Computed values

## bare GaN(10-10), ordered monolayer of the thiol C10H5F17S (R-SH → RS* + H*, R = 1H,1H,2H,2H-perfluorodecyl, H* on a surface anion), 2.03 molecules per nm², 1 per cell
rev-vdW-DF2 results
remark: this kind of calculation missed its lab check; such changes were mostly too negative
change in work function on coating (the step in the vacuum level, with no band bending): 0.15 eV

## amorphous Ga-Zn oxide (Ga:Zn = 5:1), Ga atom (bonded to 5 O; 3.91 Å from the defect) at an O vacancy (charge +2; the missing O was bonded to 3 Ga; nearest metals Ga at 1.9 Å, Ga at 2.6 Å, Ga at 2.8 Å, Ga at 3.0 Å and Ga at 3.0 Å)
LAK on r²SCAN geometries results
remark: such values missed their lab check; a learned potential made the glass; includes a lasting rearrangement of the glass
quadrupole coupling C_Q of ⁷¹Ga: -10.1 MHz

## amorphous ternary oxide containing indium and zinc in a mole ratio of 1 to 5, O atom (bonded to 4 Zn; 3.06 Å from the defect) (the higher in coupling of 2 such) at an O vacancy holding one H (charge -1; as H on metal; the missing O was bonded to 2 In and 2 Zn; nearest metals Zn at 1.8 Å, Zn at 2.0 Å, In at 2.3 Å, In at 2.7 Å and Zn at 3.4 Å)
r²SCAN results
remark: such values missed their lab check; a learned potential made the glass; it may ionize in a larger cell; metals trap two of the electrons, and in HSE06 such forms are almost never as stable as charge +1
quadrupole coupling C_Q of ¹⁷O: -0.66 MHz
field-gradient asymmetry η: 0.27

## boundary diffusion of Be in fcc Rh along the Σ11 (113)[1-10] symmetric tilt boundary
PBEsol results
remark: the same calculation in r2SCAN missed its lab check
segregation energy from its most stable site in bulk Rh (negative if bound): -0.19 eV